compound	space group	functional	formation enthalpy [eV per atom]
SnAg6Au5	Immm	PET-MAD-S 1.6 (machine-learned potential)	-0.03